TASK predicts that Zn2AlSbO6 in R3 has a hole mass (harmonic mean over directions) of 2.562 m_e.
r2SCAN+D3(BJ)-ATM predicts that C7H3ClN2O2 in P-1 (remark: doubtful) has a hole mass (harmonic mean over directions) of 3.296 m_e.
TM predicts that C16H11IO in P1 has a hole mass (harmonic mean over directions) of 2.479 m_e.
LDA predicts that GeSe2 in I-42d (remark: doubtful: it relaxed to a cell whose proportions differ from the given one's by over 8%) has a hole mass (harmonic mean over directions) of 0.336 m_e.